HfO2 (space group Pca21), Sr on Hf's site, charge -1, spin 1/2, about C1 symmetry, nucleus: Hf with 7 O at 2.02 to 2.27 Å, 4.0 Å from the atom with the most spin; HSE06 (remark: this charge is never the stable one; the electron may be partly the host's own); spin-up minus spin-down electron count in the atom's Voronoi cell: 0.009 electrons; net p-electron spin within the atom's projector augmented-wave sphere: 0.002 electrons; integrated d spin density inside the atomic PAW sphere: 0.004 electrons
ordered Hf0.5Zr0.5O2 (space group Pc), W_Hf–Sc_Hf pair, polar orthorhombic phase, Hf and Zr in alternate (001) planes, charge 0, spin 1/2, about C1 symmetry, nucleus: W with 7 O at 1.94 to 2.23 Å, part of the defect and with the most spin; HSE06; spin-up minus spin-down electron count in the atom's Voronoi cell: 0.754 electrons; net s-electron spin within the atom's projector augmented-wave sphere: 0.041 electrons; net p-electron spin within the atom's projector augmented-wave sphere: 0.003 electrons; integrated d spin density inside the atomic PAW sphere: 0.738 electrons
4H-SiC (space group P6_3mc), complex of a vanadium-on-Si substitution and a B-on-C substitution, 4H polytype, charge -1, spin 1/2, on the quasi-cubic site of C and the quasi-cubic site of Si, about Cs symmetry, nucleus: Si with 4 C at 1.86 to 1.89 Å, 3.11 Å from the atom with the most spin, mean of 2 alike; PBEsol on HSE06 geometries (remark: a mean over unlike nuclei or directions; sensitive to the k-mesh); spin-up minus spin-down electron count in the atom's Voronoi cell: 0.012 electrons
monoclinic ZrO2, F_O–Cl_O pair, charge -1, spin 1/2, on the O site with 3 Zr at a mean 2.09 Å and the O site with 3 Zr at a mean 2.09 Å, about C1 symmetry, nucleus: Zr with 5 O at 2.11 to 2.27 Å, 1 F at 2.35 Å and 1 Cl at 2.41 Å, 4.52 Å from the atom with the most spin; r2SCAN on HSE06 geometries (remark: this charge is never the stable one); spin-up minus spin-down electron count in the atom's Voronoi cell: -0.002 electrons
diamond (C), Cd_C center, charge 0, spin 1, about C3v symmetry, nucleus: C with 3 C at 1.48 to 1.50 Å and 1 Cd at 1.92 Å, with the most spin, mean of 3 alike; r2SCAN on HSE06 geometries; spin-up minus spin-down electron count in the atom's Voronoi cell: 0.387 electrons
Si, Cu_i center, charge 0, spin 1/2, about Td symmetry, nucleus: Si with 4 Si at 2.36 Å, 7.09 Å from the atom with the most spin, mean of 12 alike; r2SCAN on HSE06 geometries (remark: probably depends on the cell's size); spin-up minus spin-down electron count in the atom's Voronoi cell: 0.004 electrons